Simulation summary

r2SCAN+rVV10 gives O-deficient, Be-doped monoclinic ZrO2 (P21/c), 3.12% of cation sites holding Be and 1.56% of O sites empty for charge neutrality (clamped to the polar phase's (001) plane at +2% biaxial strain, in its own lowest orientation, one quasi-random Zr31BeO63 cell) an average bond length lav of Be of 1.571 Å.